Simulation summary

rev-vdW-DF2 run on pristine Cu(111), ordered monolayer of the phosphonic acid C10H6F17O3P (R-PO(OH)2 → RPO3H* + ½ H2, R = 1H,1H,2H,2H-perfluorodecyl) (remark: this kind of calculation missed its lab check) finished: packing density with the lowest energy per molecule (out of 2.6, 3.04 and 3.64) = 3.64 molecules/nm²
optB88-vdW on rev-vdW-DF2 geometries run on HfO2(001) (monoclinic, clean surface), ordered monolayer of the phosphonic acid C11H25O3P (R-PO(OH)2 → RPO3H* + H*, R = undecyl, H* on a surface anion) (remark: this kind of calculation missed its lab check; at one density or more, includes a rearrangement of the surface; at one density or more, protons moved, so the layer isn't quite the equation's product) finished: packing density with the lowest energy per molecule (out of 2.53 and 3.79) = 2.53 molecules/nm²
BEEF-vdW on rev-vdW-DF2 geometries run on bare (0001) surface of α-Al2O3, ordered monolayer of C6H6O (R-OH → RO* + H*, R = phenyl, H* on a surface anion) (remark: this kind of calculation missed its lab check) finished: packing density with the lowest energy per molecule (out of 2.56, 3.41 and 5.11) = 3.41 molecules/nm²